DFT results

non-crystalline In–Ga–Zn oxide with [In]:[Ga]:[Zn] = 2:3:1, O atom (bonded to 1 In and 2 Ga; 2.98 Å from the defect) at interstitial H (charge +1; as a hydroxyl; nearest metals Ga at 2.6 Å, Zn at 2.6 Å, In at 2.7 Å, In at 2.7 Å and In at 2.7 Å) by HSE06 on r2SCAN geometries (remark: such values missed their lab check; a learned potential made the glass; the structure isn't a minimum in HSE06; includes a lasting rearrangement of the glass) -> NQCC C_Q for ¹⁷O 5.60 MHz
a-InZnO (In:Zn = 1:5), O atom (bonded to 1 In and 3 Zn; 3.88 Å from the defect) (the lower in coupling of 2 such) at interstitial H (charge +1; as a hydroxyl; nearest metals Zn at 2.3 Å, Zn at 2.4 Å, Zn at 2.8 Å, Zn at 2.8 Å and Zn at 2.8 Å) by r²SCAN (remark: such values missed their lab check; a learned potential made the glass) -> NQCC C_Q for ¹⁷O -3.28 MHz, EFG tensor asymmetry 0.76
low-density amorphous InGaZnO₄ (5.53 g/cm³), O atom (bonded to 1 In, 1 Ga and 1 Zn; 2.77 Å from the defect) at an O vacancy with one H 3.2 Å away (charge -1; as H on metal; the missing O was bonded to 3 In and 1 Ga; the metals nearest to the vacant site are Zn at 1.4 Å, In at 1.8 Å, In at 2.3 Å, Ga at 3.0 Å and Ga at 3.5 Å) by HSE06 on r2SCAN geometries (remark: such values missed their lab check; a learned potential made the glass; metals trap two of the electrons, and in HSE06 such forms are almost never as stable as charge +1; includes a lasting rearrangement of the glass; the sign means little, as η is near 1) -> NQCC C_Q for ¹⁷O -5.34 MHz
amorphous In-Ga-Zn oxide (In:Ga:Zn = 2:1:2), O atom (bonded to 2 In and 1 Zn; 3.21 Å from the defect) at an O vacancy with one H 2.2 Å away (charge -1; as H on metal; the missing O was bonded to 3 In and 1 Ga; the metals nearest to the vacant site are Ga at 1.6 Å, In at 2.2 Å, In at 2.5 Å, In at 2.5 Å and Ga at 3.4 Å) by HSE06 on r2SCAN geometries (remark: such values missed their lab check; a learned potential made the glass; it may ionize in a larger cell; metals trap two of the electrons, and in HSE06 such forms are almost never as stable as charge +1) -> NQCC C_Q for ¹⁷O 4.73 MHz
a-GaZnO (Ga:Zn = 2:1), O atom (neighbours Ga at 1.93 Å (which has 4 O), Ga at 2.01 Å (4 O), Zn at 2.10 Å (4 O), Zn at 2.12 Å (4 O); 2.54 Å from the defect) at an O vacancy (charge +2; the missing O was bonded to 2 Ga and 1 Zn; nearest metals Ga at 2.0 Å, Ga at 2.4 Å, Zn at 2.9 Å, Ga at 3.0 Å and Zn at 3.7 Å) by r²SCAN (remark: such values missed their lab check; a learned potential made the glass; includes a lasting rearrangement of the glass) -> NQCC C_Q for ¹⁷O 2.40 MHz, EFG tensor asymmetry 0.43
amorphous Ga-Zn oxide (Ga:Zn = 1:1), O atom (bonded to 1 Ga and 3 Zn at 1.91 to 2.02 Å), defect-free, quenched sample 8 by r2SCAN with semicore states (remark: such values missed their lab check; a learned potential made the glass) -> NQCC C_Q for ¹⁷O -2.51 MHz
non-crystalline In–Ga–Zn oxide with [In]:[Ga]:[Zn] = 10:1:1, O atom (bonded to 3 In and 1 Zn; 2.86 Å from the defect) at an O vacancy with one H 3.6 Å away (charge -1; as H on metal; the missing O was bonded to 3 In and 1 Zn; the metals nearest to the vacant site are In at 1.7 Å, In at 2.0 Å, In at 2.3 Å, In at 3.5 Å and In at 3.9 Å) by HSE06 on r2SCAN geometries (remark: such values missed their lab check; a learned potential made the glass; it may ionize in a larger cell; metals trap two of the electrons, and in HSE06 such forms are almost never as stable as charge +1) -> NQCC C_Q for ¹⁷O 2.35 MHz
amorphous In2O3, O atom (bonded to 4 In; 2.98 Å from the defect) at an O vacancy holding two H (charge 0; as two H on metals; the missing O was bonded to 3 In; nearest metals In at 2.2 Å, In at 2.3 Å, In at 2.4 Å, In at 3.2 Å and In at 3.2 Å) by r²SCAN (remark: such values missed their lab check; a learned potential made the glass) -> NQCC C_Q for ¹⁷O 3.70 MHz, EFG tensor asymmetry 0.52
amorphous In-Ga-Zn oxide (In:Ga:Zn = 4:1:1), O atom (bonded to 2 In and 1 Ga; 3.49 Å from the defect) at interstitial H (charge +1; as a hydroxyl; nearest metals In at 2.5 Å, In at 2.6 Å, In at 2.6 Å, In at 2.7 Å and Ga at 2.8 Å) by HSE06 on r2SCAN geometries (remark: such values missed their lab check; a learned potential made the glass; the sign means little, as η is near 1) -> NQCC C_Q for ¹⁷O 4.25 MHz
non-crystalline In–Ga–Zn oxide with [In]:[Ga]:[Zn] = 1:1:2, O atom (bonded to 1 In and 2 Zn; 3.21 Å from the defect) at interstitial H (charge +1; as a hydroxyl; nearest metals Ga at 2.5 Å, Zn at 2.6 Å, Ga at 2.7 Å, In at 2.7 Å and In at 2.8 Å) by r²SCAN (remark: such values missed their lab check; a learned potential made the glass; includes a lasting rearrangement of the glass) -> NQCC C_Q for ¹⁷O 1.11 MHz, EFG tensor asymmetry 0.67
non-crystalline In–Ga–Zn oxide with [In]:[Ga]:[Zn] = 5:1:6, O atom (bonded to 2 In and 2 Zn; 3.44 Å from the defect) at an O vacancy with one H 2.4 Å away (charge -1; as H on metal; the missing O was bonded to 1 In and 2 Zn; the metals nearest to the vacant site are Zn at 1.5 Å, Zn at 1.6 Å, In at 2.4 Å, Zn at 2.8 Å and Zn at 2.9 Å) by LAK on r2SCAN geometries (remark: such values missed their lab check; a learned potential made the glass; it may ionize in a larger cell; metals trap two of the electrons, and in HSE06 such forms are almost never as stable as charge +1) -> NQCC C_Q for ¹⁷O 1.23 MHz
non-crystalline In–Ga–Zn oxide with [In]:[Ga]:[Zn] = 3:2:1, O atom (bonded to 2 In and 2 Ga; to 1 In and 2 Ga without the defect; 2.62 Å from the defect) at an O vacancy holding two H (charge 0; as two H on metals; the missing O was bonded to 2 In and 2 Ga; nearest metals Ga at 1.6 Å, Ga at 1.9 Å, In at 2.9 Å, In at 3.4 Å and In at 3.5 Å) by HSE06 on r2SCAN geometries (remark: such values missed their lab check; a learned potential made the glass; includes a lasting rearrangement of the glass) -> NQCC C_Q for ¹⁷O -3.53 MHz
a-InGaO (In:Ga = 1:5), O atom (bonded to 2 In and 1 Ga; 2.77 Å from the defect) at an O vacancy holding two H (charge 0; as two H on metals; the missing O was bonded to 3 Ga; nearest metals Ga at 2.0 Å, Ga at 2.1 Å, Ga at 2.5 Å, Ga at 3.4 Å and In at 3.5 Å) by LAK on r2SCAN geometries (remark: such values missed their lab check; a learned potential made the glass; the sign means little, as η is near 1) -> NQCC C_Q for ¹⁷O 4.66 MHz
amorphous Ga-Zn oxide (Ga:Zn = 1:2), O atom (bonded to 1 Ga and 2 Zn at 1.81 to 2.10 Å), defect-free, quenched sample 4 by LAK on r2SCAN geometries (remark: such values missed their lab check; a learned potential made the glass) -> NQCC C_Q for ¹⁷O -2.57 MHz
a-GaZnO (Ga:Zn = 5:1), O atom (bonded to 3 Ga and 1 Zn; 3.75 Å from the defect) at an O vacancy (charge 0; the missing O was bonded to 3 Ga; nearest metals Ga at 1.5 Å, Ga at 1.5 Å, Ga at 2.4 Å, Ga at 2.9 Å and Ga at 3.3 Å) by HSE06 on r2SCAN geometries (remark: such values missed their lab check; a learned potential made the glass) -> NQCC C_Q for ¹⁷O 3.07 MHz
amorphous In-Ga-Zn oxide (In:Ga:Zn = 1:4:1), O atom (bonded to 3 Ga and 1 Zn; 2.60 Å from the defect) at interstitial H (charge -1; as H on metal; nearest metals Ga at 1.6 Å, Zn at 1.8 Å, Ga at 2.8 Å, Ga at 2.9 Å and In at 3.1 Å) by LAK on r2SCAN geometries (remark: such values missed their lab check; a learned potential made the glass; usually not the lowest form at this charge; includes a lasting rearrangement of the glass) -> NQCC C_Q for ¹⁷O -2.28 MHz
non-crystalline In–Ga–Zn oxide with [In]:[Ga]:[Zn] = 1:3:6, O atom (bonded to 1 Ga and 3 Zn; 3.29 Å from the defect) at interstitial H (charge -1; as a hydroxyl; nearest metals Zn at 2.5 Å, Ga at 2.5 Å, Zn at 2.5 Å, Ga at 2.7 Å and Zn at 3.0 Å) by HSE06 on r2SCAN geometries (remark: such values missed their lab check; a learned potential made the glass; metals trap two of the electrons, and in HSE06 such forms are almost never as stable as charge +1; includes a lasting rearrangement of the glass) -> NQCC C_Q for ¹⁷O 2.37 MHz
a-GaZnO (Ga:Zn = 1:5), O atom (neighbours Ga at 1.92 Å (which has 3 O), Zn at 1.92 Å (4 O), Zn at 2.11 Å (4 O), Zn at 2.16 Å (5 O); 2.72 Å from the defect) at an O vacancy holding one H (charge -1; as H on metal; the missing O was bonded to 1 Ga and 2 Zn; nearest metals Ga at 1.5 Å, Zn at 1.5 Å, Zn at 1.9 Å, Zn at 3.1 Å and Zn at 3.2 Å) by LAK on r2SCAN geometries (remark: such values missed their lab check; a learned potential made the glass; it may ionize in a larger cell; metals trap two of the electrons, and in HSE06 such forms are almost never as stable as charge +1) -> NQCC C_Q for ¹⁷O 1.93 MHz, EFG tensor asymmetry 0.56
a-InZnO (In:Zn = 5:1), O atom (bonded to 2 In and 1 Zn; 2.13 Å from the defect) at interstitial H (charge -1; as a hydroxyl; nearest metals In at 2.7 Å, In at 2.7 Å, In at 2.9 Å, In at 3.3 Å and In at 3.3 Å) by r²SCAN (remark: such values missed their lab check; a learned potential made the glass; metals trap two of the electrons, and in HSE06 such forms are almost never as stable as charge +1; includes a lasting rearrangement of the glass) -> NQCC C_Q for ¹⁷O -3.87 MHz, EFG tensor asymmetry 0.59
a-InZnO (In:Zn = 1:2), O atom (bonded to 3 In and 1 Zn; to 2 In and 2 Zn without the defect; 2.63 Å from the defect) at interstitial H (charge -1; as H on metal; nearest metals Zn at 1.9 Å, In at 1.9 Å, Zn at 1.9 Å, Zn at 3.2 Å and Zn at 3.2 Å) by r²SCAN (remark: such values missed their lab check; a learned potential made the glass; usually not the lowest form at this charge; includes a lasting rearrangement of the glass) -> NQCC C_Q for ¹⁷O 2.07 MHz, EFG tensor asymmetry 0.69
a-InGaO (In:Ga = 2:1), O atom (bonded to 3 In and 1 Ga; 2.77 Å from the defect) at interstitial H (charge -1; as a hydroxyl; nearest metals In at 2.5 Å, Ga at 2.7 Å, In at 2.8 Å, In at 2.8 Å and Ga at 2.9 Å) by HSE06 on r2SCAN geometries (remark: such values missed their lab check; a learned potential made the glass; it may ionize in a larger cell; metals trap two of the electrons, and in HSE06 such forms are almost never as stable as charge +1; includes a lasting rearrangement of the glass) -> NQCC C_Q for ¹⁷O 2.10 MHz
amorphous In-Ga oxide (In:Ga = 1:2), O atom (of a hydroxyl; neighbours Ga at 1.91 Å (which has 4 O), Ga at 2.27 Å (6 O), In at 2.59 Å (6 O); H at 0.994 Å; 0.99 Å from the defect) at an O vacancy holding two H (charge +2; as one H on metal and a hydroxyl; the missing O was bonded to 2 In and 1 Ga; nearest metals Ga at 1.9 Å, In at 2.3 Å, In at 2.4 Å, In at 3.4 Å and Ga at 3.5 Å) by r²SCAN (remark: such values missed their lab check; a learned potential made the glass; includes a lasting rearrangement of the glass) -> NQCC C_Q for ¹⁷O 5.40 MHz, EFG tensor asymmetry 0.51
non-crystalline In–Ga–Zn oxide with [In]:[Ga]:[Zn] = 3:1:1, O atom (bonded to 1 In and 2 Zn; to 2 In and 2 Zn without the defect; 3.85 Å from the defect) at interstitial H (charge -1; as a hydroxyl; nearest metals Ga at 2.4 Å, Zn at 2.5 Å, In at 2.6 Å, In at 2.8 Å and In at 2.9 Å) by r²SCAN (remark: such values missed their lab check; a learned potential made the glass; it may ionize in a larger cell; metals trap two of the electrons, and in HSE06 such forms are almost never as stable as charge +1; includes a lasting rearrangement of the glass; the sign means little, as η is near 1) -> NQCC C_Q for ¹⁷O 1.90 MHz, EFG tensor asymmetry 0.98
amorphous-phase Ga₂O₃, O atom (bonded to 2 Ga; 3.89 Å from the defect) at an O vacancy (charge +2; the missing O was bonded to 3 Ga; nearest metals Ga at 1.8 Å, Ga at 2.5 Å, Ga at 2.5 Å, Ga at 2.5 Å and Ga at 3.1 Å) by HSE06 on r2SCAN geometries (remark: such values missed their lab check; a learned potential made the glass; includes a lasting rearrangement of the glass) -> NQCC C_Q for ¹⁷O 5.03 MHz